Formula  Space group  Functional  Remark  B/G  Longitudinal sound velocity [km s⁻¹]  S-wave velocity VS [km s⁻¹]  Mean sound speed [km s⁻¹]  Debye temperature [K]  κph,min [W m⁻¹ K⁻¹]
La₂Rh₃AgAs₄  P-4m2  r2SCAN  metallic, and in good metals electrons carry most of the heat  2.74  4.68  2.32  2.60  289  0.72
CaIn2Bi2  P63/mmc  r²SCAN+rVV10  metallic, and in good metals electrons carry most of the heat  1.89  3.11  1.73  1.93  178  0.35
Rb3LaY2Te6  C2/m  r²SCAN+rVV10  -  1.69  3.35  1.93  2.14  190  0.35
Zr₂Ru₅AlSi₂  P4/mbm  r2SCAN  metallic, and in good metals electrons carry most of the heat  1.97  6.50  3.58  3.99  481  1.3
Hf₂Pt₃Au  P4mm  r2SCAN  metallic, and in good metals electrons carry most of the heat  2.67  4.07  2.04  2.29  262  0.67
SrRhPtSi₂  I-4m2  r2SCAN  metallic, and in good metals electrons carry most of the heat  2.17  4.42  2.36  2.64  300  0.74
Ca8AgIn2  C2/m  r2SCAN  metallic, and in good metals electrons carry most of the heat  1.71  3.94  2.26  2.51  233  0.46
CuInHfS₄  Imma  r2SCAN  -  2.37  4.80  2.50  2.79  304  0.73
Hf3Ru2Pt  P4/mmm  r2SCAN  metallic, and in good metals electrons carry most of the heat  2.98  4.42  2.13  2.39  275  0.72
CaMn2(P2O7)2  P1  r²SCAN+U  -  1.67  5.93  3.42  3.80  492  1.3
tetragonal spinel Cu₂GeO₄  -  r2SCAN  -  1.96  5.60  3.09  3.44  464  1.3
SrGeP₂  I-42d  r2SCAN  -  4.47  4.26  1.77  2.00  206  0.52